Calculated properties

| Crystal | Space group | System | Functional | Remark | Result |
|---|---|---|---|---|---|
| amorphous SiO2 surface bearing 4.1 OH groups per nm² | - | reaction [C2H3O2]* + Ru(EtCp)2 → EtCp* + [C2H3O2]Ru(EtCp) (Ru(EtCp)2 = bis(ethylcyclopentadienyl)ruthenium) at a full inhibitor layer of acetic acid (bound by AcOH + OH* → C2H3O2* + H2O; 3.4 per nm²), less one molecule per cell,, 1.45 nm² cell | optB88-vdW//r2SCAN+rVV10 | not checked against measurements; from a constrained structure, not a true saddle; one patch of a glass that a learned potential made; the slab has a lower form | energy of the transition state with respect to the separated reactants 1.79 eV; transition-state energy relative to the adsorbed state 2.82 eV |
| clean (110) surface of molybdenum | - | reaction [C4H9O3P]H* + Mo(NtBu)2(NMe2)2 → [C4H9O3P]Mo(NtBu)2(NMe2)* + HNMe2 (Mo(NtBu)2(NMe2)2 = bis(tert-butylimido)bis(dimethylamido)molybdenum) at a full inhibitor layer of butylphosphonic acid (bound by BuPO3H2 → PC4H10O3* + ½ H2; 5.9 per nm²), less one molecule per cell,, 1.54 nm² cell, gas at 10 Pa | transition-state theory on optB88-vdW//r2SCAN+rVV10 | not checked against measurements; from a constrained structure, not a true saddle; the final products' energy is unknown; the reference layer relaxed to a lower form; with estimated vibrations | lg(r_net / s⁻¹) per site, competing pathways excluded, T = 150 °C -49.8; lg(r_net / s⁻¹) per site, competing pathways excluded, T = 250 °C -41.5; lg(r_net / s⁻¹) per site, competing pathways excluded, T = 350 °C -35.9 |
| Ge (Fd-3m) with Bi on 3.12% of the Ge sites (1.4×10²¹ cm⁻³) | - | periodic array of neutral dopants, at the undoped r2SCAN lattice, no spin-orbit coupling, conduction band edge taken at L | LAK on r2SCAN geometries | not checked against measurements; the sampled k-points may miss some valleys | Fermi level position above the CBM (pristine host, same electron density, compensating jellium) 0.483 eV |
| gas-phase ion-pair formation e⁻ + GeH2(tBu) → GeH(tBu)⁺ + H⁻ + e⁻ | - | - | r2SCAN-D4//ωB97X-D3(BJ) | not checked against measurements | thermodynamic threshold energy at 0 K 9.47 eV |
| hydroxylated alpha-Al2O3 (0001) surface with 15.3 bridging OH groups per square nanometre | - | reaction O-H* + ZrCl4 → O-ZrCl3* + HCl (first ligand exchange), 1.37 nm² cell | transition-state theory on r2SCAN+rVV10 | this method missed its lab check on barriers | log10[k(100 °C)/s⁻¹], starting from the adsorbed state -0.8; log10[k(200 °C)/s⁻¹], starting from the adsorbed state 2.1; log10[k(300 °C)/s⁻¹], starting from the adsorbed state 4.1; log10[k(400 °C)/s⁻¹], starting from the adsorbed state 5.4 |
| aqueous Si(C(CH3)3)(OH)2-OSiH3 | - | before any attack on the bond shown by the dash | B3LYP-D4/C-PCM | - | Si–O_LG distance (LG: leaving group) 1.633 Å |
| amorphous indium gallium zinc oxide with an atomic ratio of In:Ga:Zn = 4:2:3 | - | O atom (neighbours Zn at 1.93 Å (which has 4 O), Zn at 2.02 Å (4 O), In at 2.06 Å (5 O)), defect-free, quenched sample 1, 1 eV broadening, energy scale calibrated to ZnO's measured peak | r2SCAN with half a core hole | such values missed their lab check; a learned potential made the glass | O K-edge absorption onset at a cross section of 0.25 Mb 530.92 eV; centre of gravity of the oxygen K-edge X-ray absorption spectrum over 528–548 eV 538.53 eV; energy position of peak 1 of 3 in the O K-edge X-ray absorption near-edge structure 534.3 eV; photon energy of O K-edge absorption peak 2 of 3 541.2 eV; position of the 3rd of 3 oxygen K-edge X-ray absorption peaks 546.1 eV |
| amorphous indium gallium zinc oxide with an atomic ratio of In:Ga:Zn = 1:1:2 | - | O atom (neighbours Zn at 1.88 Å (which has 3 O), Zn at 2.09 Å (4 O), In at 2.13 Å (5 O), In at 2.26 Å (6 O); 2.23 Å from the defect) at an O vacancy (charge +2; the missing O was bonded to 1 Ga and 2 Zn; nearest metals Zn at 1.9 Å, Zn at 2.1 Å, Ga at 2.6 Å, Ga at 3.1 Å and Zn at 3.2 Å) | DFT-r2SCAN | not checked against measurements; a learned potential made the glass; without the cell's charged background, about 0.2 eV higher per unit of positive charge; with the core hole its sign may differ | initial-state O 1s core-level shift (CLS) from the mean O binding energy in the defect-free film 0.29 eV; initial-state O 1s core-level binding energy shift relative to the same atom in the defect-free structure 0.94 eV |
| adsorbate-free amorphous HfO2 | - | reaction Hf* + NbCl5(g) → [1 Nb in Hf's place, with 1 Cl adsorbed]* + HfCl4(g) at a top Hf atom (originally bonded to 5 O), 1.19 nm² cell | r2SCAN+rVV10 | not checked against measurements; one patch of a glass that a learned potential made | ΔE_conv -1.27 eV |
| O-terminated TiN(111) with 1 ML O on the sites of the next N layer and H on 1/3 of the O atoms | - | reaction O-H* + Hf(NMe2)4 → O-Hf(NMe2)3* + HNMe2 (Hf(NMe2)4 = tetrakis(dimethylamido)hafnium) at a full inhibitor layer of trimethoxy(propyl)silane (bound by Si(nPr)(OMe)3 + H* → SiC5H13O2* + CH4O; 1.8 per nm²), 1.62 nm² cell | optB88-vdW//r2SCAN+rVV10 | not checked against measurements; an unconfirmed saddle | energy of the transition state with respect to the separated reactants 1.34 eV; transition-state energy relative to the adsorbed state 2.56 eV |
| La3Sn7 | Cmmm, orthorhombic | r2SCAN structure, axes a < c < b | r2SCAN + Boltzmann transport with a constant mean free path | not checked against measurements | three-axis-averaged transverse orbital Δρ/ρ(0) at Bℓ = 100 T nm (ℓ the mean free path) 7.4 %; three-axis-averaged transverse orbital Δρ/ρ(0) at Bℓ = 1000 T nm (ℓ the mean free path) 130 %; orbital Δρ/ρ (B ∥ I, three-axis average, Bℓ = 100 T nm) 3.6 %; orbital Δρ/ρ (B ∥ I, three-axis average, Bℓ = 1000 T nm) 42 % |
| 4H-SiC | P63mc | interstitial Au, net spin 1 μB at charge 0 and 0 μB at charge -1, in a metastable form at charge 0 | DD-r2SCAN | one charge is never the lowest (negative U); such values missed their lab check | vertical emission energy for radiative electron capture at charge state 0 0.67 eV; vertical photoionization energy for electron emission from charge state -1 1.63 eV; vertical emission energy for recombination of a valence band hole with the defect in charge state -1 1.87 eV; vertical valence-band-to-defect transition energy, initial charge 0 2.83 eV |
| adsorbed SiHI2 on Co/Si-terminated CoSi2(110) | - | - | rev-vdW-DF2 | some starts fell apart, so it may be short-lived | shortest I-Co distance (adsorbate I, surface Co) 2.65 Å; shortest Si-Co distance (adsorbate Si, surface Co) 2.21 Å; d_min(Si_ads-Si_surf) 2.85 Å; maximum I-Si bond length within the adsorbate 2.70 Å; Si–H bond distance in the adsorbate 1.50 Å |
| wz-AlN:Ca,Sn with 8.33% Ca and 8.33% Sn as percentages of all cation sites | - | stress-free, one quasi-random Al40Ca4Sn4N48 cell, single domain | DFT (LDA) | not checked against measurements | stiffness coefficient C11 331 GPa; stiffness coefficient C12 133 GPa; stiffness coefficient C13 115 GPa; stiffness coefficient C33 306 GPa; stiffness coefficient C44 94 GPa |
| amorphous InGaZnO4 (a-InGaZnO4) | - | O atom (bonded to 2 In, 1 Ga and 1 Zn; 3.26 Å from the defect) at an O vacancy holding one H (charge -1; as H on metal; the missing O was bonded to 1 In, 1 Ga and 1 Zn; nearest metals In at 1.6 Å, Ga at 1.7 Å, Zn at 2.5 Å, Zn at 2.7 Å and Ga at 3.7 Å) | HSE06 on r2SCAN geometries | such values missed their lab check; a learned potential made the glass; metals trap two of the electrons, and in HSE06 such forms are almost never as stable as charge +1 | ¹⁷O quadrupole coupling C_Q (eQV_zz/h) 3.85 MHz |
| the reaction CH3C(CH3)OH* → CH3C(CH2)OH* + H* on Ni(111) | - | - | rev-vdW-DF2 | this method missed its lab check | activation energy from the adsorbed reactant 0.57 eV |